Simulation summary

[hybrid DFT (HSE06)] C [#227], Be at a substitutional site adjacent to Mg at a substitutional site, charge +1, spin 1/2, about Cs symmetry, nucleus: Be with 6 C at 1.64 to 1.88 Å and 1 Mg at 1.91 Å, part of the defect, 3.51 Å from the atom with the most spin: smallest-magnitude principal ⁹Be hyperfine value = 0.07 MHz, intermediate-magnitude principal ⁹Be hyperfine value = -0.28 MHz, largest-magnitude principal ⁹Be hyperfine value = 0.70 MHz